First-principles data

1. AgCuF6 (R-3), +2.4% biaxial strain in the (11-20) plane, other dimensions held: r²SCAN+D4 largest spin moment on one atom 1.058 μB, energy relative to the unstrained cell 4.856 meV/atom, mean in-plane stress, positive in tension 2.576 GPa
2. tetragonal F5K2Mo (P4/mmm): DFT-HSE06 (remark: not the ground state; doubtful: two programs disagree under PBEsol) largest spin moment on one atom 1.946 μB
3. monoclinic Bi2EuNa3S6 (C2/m): DFT-HSE06 largest spin moment on one atom 6.127 μB, energy of mixing from NaEuS2 and NaBiS2 in the R-3m structure -1.873 meV/atom
4. tetragonal CInLaTi2 (P4/mmm), at the lattice parameters of LaTi2AlC: r²SCAN+SOC largest spin moment on one atom 0.622 μB, largest orbital moment on one atom, in size 0.013 μB
5. Gd6TeO12 (R-3): PBEsol+U largest spin moment on one atom 6.845 μB
6. cubic AgFr2I6Mo (Fm-3m): EV93 largest spin moment on one atom 2.546 μB
7. V3GaO8 (Cm), -1.2% uniaxial strain along [010]: DFT-r2SCAN largest spin moment on one atom 0.761 μB, energy relative to the unstrained cell 1.179 meV/atom, uniaxial stress, positive in tension -2.839 GPa
8. trigonal Cl6CrCsNa (P312), at the lattice parameters of CsNaMoCl6: r²SCAN+rVV10 largest spin moment on one atom 2.271 μB
9. tetragonal CLaSnTi2 (P4/mmm): r²SCAN+SOC largest spin moment on one atom 1.014 μB, largest orbital moment on one atom, in size 0.032 μB
10. tetragonal Ag2CoS4Sn (I-42m): PBEsol+U largest spin moment on one atom 2.617 μB
11. trigonal F6InSbV (P3), (0001)-plane biaxial strain: +1%: PBEsol+U+SOC largest spin moment on one atom 2.721 μB, largest orbital moment on one atom, in size 0.050 μB
12. Cs2SrMnI2Br4 (I4/mmm): DFT-HSE06 largest spin moment on one atom 4.664 μB